Simulation summary

[RPBE ΔSCF on r2SCAN+rVV10 geometries] adsorbate-free Mo(110), C atom (bonded to H, N and C, and to Mo of the surface; one of 2 alike) of intact adsorbed pyrrole, areal coverage of 0.89 per square nanometer (remark: its lab check passed, but had no case like this): C 1s BE (vs. E_F, one-point calibration to experiment) = 284.78 eV
[r2SCAN ΔSCF on r2SCAN+rVV10 geometries] SiO₂ (amorphous, dried, strained and exposed Si, free OH: 1.4/nm²), C atom (in C3H7Cl2Si; bonded to 2 H, C and Si) of reacted Si(nPr)Cl3 (split into C3H7Cl2Si (on O) and Cl (on Si)), areal coverage of 0.69 per square nanometer (remark: its lab check passed, but had no case like this; one small patch, and a learned potential made the glass; the surface is metastable, as it has a lower form; other products may be lower): C 1s XPS peak position on a binding-energy scale zeroed at the adsorbate-free surface's vacuum level and calibrated with one measured line = 290.11 eV
[PBEsol ΔSCF on r2SCAN+rVV10 geometries] clean α-Al₂O₃(0001) surface, C atom (in C6H16NSi; bonded to H, 2 C and N; one of 2 alike) of reacted SiH3(NiPr2) (split into C6H16NSi (on Al and O) and H (on Al)), areal coverage of 0.73 per square nanometer (remark: its lab check passed, but had no case like this; other products may be lower): C 1s XPS peak position on a binding-energy scale zeroed at the adsorbate-free surface's vacuum level and calibrated with one measured line = 291.36 eV
[RPBE ΔSCF on r2SCAN+rVV10 geometries] bare Rh(111), C atom (bonded to H, 2 C and Zr; one of 5 alike) of intact adsorbed ZrCp(NMe2)3, coverage 1.01 per nm² (remark: its lab check passed, but had no case like this; the hole is probably overscreened in this small cell; a charge-transfer final state, so the main line may lie higher): C 1s BE (vs. E_F, one-point calibration to experiment) = 284.95 eV
[r2SCAN ΔSCF on r2SCAN+rVV10 geometries] clean (110) surface of RuAl, C atom (bonded to 2 H, and to 2 Ru and Al of the surface) of intact adsorbed CH2, areal coverage of 1.00 per square nanometer (remark: its lab check passed, but had no case like this): C 1s BE (vs. E_F, one-point calibration to experiment) = 283.09 eV
[PBEsol ΔSCF on r2SCAN+rVV10 geometries] bare Ru(0001), C atom (in C12H10Mo; bonded to H, 2 C and Mo, and to Ru of the surface) of reacted Mo(C6H6)2 (split into C12H10Mo (on Ru) and 2 × H (on Ru)), coverage 0.99 per nm² (remark: its lab check passed, but had no case like this; other products may be lower): C 1s BE (vs. E_F, one-point calibration to experiment) = 284.27 eV
[PBEsol ΔSCF on r2SCAN+rVV10 geometries] amorphous Si₃N₄ slab terminated by NH₂ (4.3 nm⁻²) and NH (4.3 nm⁻²), C atom (bonded to 3 H and Al; one of 2 alike) of intact adsorbed AlMe2Cl, areal coverage of 0.86 per square nanometer (remark: its lab check passed, but had no case like this; one small patch, and a learned potential made the glass; the surface is metastable, as it has a lower form): C 1s XPS peak position on a binding-energy scale zeroed at the adsorbate-free surface's vacuum level and calibrated with one measured line = 287.15 eV
[HSE06 ΔSCF on r2SCAN+rVV10 geometries] clean Si(100)-p(2×2) with buckled dimers, C atom (bonded to 3 H and C; one of 2 alike) of intact adsorbed iPrOH, areal coverage of 0.85 per square nanometer: C 1s XPS peak position on a binding-energy scale zeroed at the adsorbate-free surface's vacuum level and calibrated with one measured line = 290.53 eV